DFT results

hexagonal cobalt (space group P63/mmc), ledge along [0001] on the (10-10)-oriented surface, vicinal surface: (4-1-30), unreconstructed, step height: one layer, terrace width: 8.6 Å, terrace termination: short d12, edge termination: lowest PBEsol energy, min. CN: 7 (Co); GGA-PBEsol (remark: such dipoles came out smaller than the few measured ones); step dipole moment per period (positive if it lowers the work function) 0.196 D